Simulation summary

MACE-MPA-0 (machine-learned potential) run on Zr3MoAl2N2 in No. 156 finished: elastic stiffness coefficient c44 = 81.48 GPa, Poisson's ratio ν_H in the Hill approximation = 0.281, polycrystalline longitudinal sound velocity = 6.218 km/s, polycrystalline shear wave velocity = 3.433 km/s, Debye temperature (elastic) = 455.1 K
DFT-PBEsol run on TiNbC in No. 160 finished: elastic stiffness coefficient c13 = 115.4 GPa, elastic stiffness coefficient c33 = 273.9 GPa, elastic stiffness coefficient c44 = 10.88 GPa, free-carrier plasma energy averaged over all directions = 4.445 eV, intraband plasma frequency ω_p (E ∥ ab) = 4.274 eV, bare c-axis plasma frequency ω_p,c = 4.768 eV